According to DFT-PBEsol, the Sc₄S₅Se (010) surface (C2/m, no. 12) (5.5 Å thin film) has an ionization energy of 5.15 eV.

At the mBEEF level, a slab cut parallel to the (010) plane of MgSiPAs (~8 Å thick ({110} of the parent tetragonal lattice)) shows an ionization energy of 5.64 eV.

According to DFT-HSE06, the TlCdAsBr₆ (112̄0) surface (P312, no. 149) (3.5 Å thin film) has an ionization energy of 6.92 eV.

At the revTPSS level, the CaSnS₂ (101) surface (P4/nmm, no. 129) (7.6 Å thin film) shows an ionization energy of 5.31 eV.

According to r²SCAN+D3(BJ)-ATM, a sheet of V2Pt3S3Se7 (Cm) (1 layer) (remark: doubtful) has an ionization energy of 5.40 eV.

At the DFT-HSE06 level, a slab cut parallel to the (010) plane of Ag₃MnF₇ (thickness: approx. 11 Å, indexing: ordered cell, substitution: Na for outermost Ag) shows an ionization energy of 6.54 eV.

At the PBEsol+D3 level, a free-standing 2D crystal of Sn₂Ge₂S₃Se₅ (Pm, no. 6) (1-layer-thick film) (remark: doubtful) shows an ionization energy of 6.12 eV.

At the DFT-HSE06 level, the (110) surface of Al2PAs (I-42d) (9.8 Å film) shows an ionization energy of 6.01 eV.

At the DFT-r2SCAN level, the BaCaCdPAs (010) surface (Cmc2₁, no. 36) (8.6 Å thin film) shows an ionization energy of 2.38 eV.

At the DFT-r2SCAN level, a free-standing 2D crystal of SnPt₂Se₆ shows an ionization energy of 6.12 eV.

At the DFT-PBEsol level, the BaCuO₂ (101̄0) surface (P3₁21, no. 152) (6.5 Å thin film) shows an ionization energy of 2.75 eV.

At the HISS level, the Co₂Ge₃O₈ (100) surface (C2/m, no. 12) (9.5 Å thin film) shows an ionization energy of 6.80 eV.

At the DFT-PBEsol level, the SiGe (001) surface (P4₁22, no. 91) (H-capped slab of thickness 12.5 Å) shows an ionization energy of 4.75 eV.

According to HSE06+D3, a free-standing 2D crystal of Sc₂Se₃ (R3̄m, no. 166) (1-layer-thick film) has an ionization energy of 6.98 eV.

According to HISS, a (110) film of SrMnZrN3 (about 9 Å thick (on the ordered crystal's own axes), with Ba for the outermost Sr) (remark: doubtful) has an ionization energy of 3.35 eV.

According to DFT-HSE06, a free-standing 2D crystal of PtS₂ (Pbca, no. 61) (4-layer) has an ionization energy of 5.81 eV.